wurtzite gallium mononitride in P6₃mc, Sb_N center, charge +2, spin 1, about C1 symmetry, nucleus: Ga with 3 N at 1.91 Å and 1 Sb at 2.55 Å, 2.55 Å from the atom with the most spin
functional: HSE06
remark: the ground state is unsure; the isotropic part lacks core polarization
smallest-magnitude principal value of the ⁶⁹Ga hyperfine tensor: -63.8 MHz
⁶⁹Ga principal hyperfine coupling constant (second largest in magnitude): -103 MHz
largest-magnitude principal value of the ⁶⁹Ga hyperfine tensor: -103 MHz